Computed values

aqueous-phase attack of the OH⁻ ion that cleaves the Si–N bond of SiF₃-NHSiH₃ (a cluster representing silicon nitride), 1 further explicit water, etchant at 1 mol/L, associative path
functional: ωB97M-V/SMD//B3LYP-D4
remark: this method missed its lab check; with so few waters the barrier may be far off; ωB97M-V's Si-N barriers are far below those from measured etch rates
gas-phase electronic part of the Gibbs energy barrier at 25 °C: 91.7 kJ/mol
continuum solvation part of the Gibbs energy barrier at 25 °C: -15.0 kJ/mol
zero-point part of the Gibbs energy barrier at 25 °C: -7.5 kJ/mol
thermal enthalpy part of the Gibbs energy barrier at 25 °C: -4.7 kJ/mol
entropic (-TΔS) part of the Gibbs energy barrier at 25 °C: 10.4 kJ/mol

[NiI₂(H₂O)₄] in aqueous solution, octahedral, triplet
functional: B3LYP-D4/C-PCM with 12 explicit outer waters
mean bond length from Ni to I: 2.869 Å
mean bond length from Ni to water: 2.099 Å
number of hydrogen bonds donated to the outer waters: 6
number of hydrogen bonds accepted from the outer waters: 8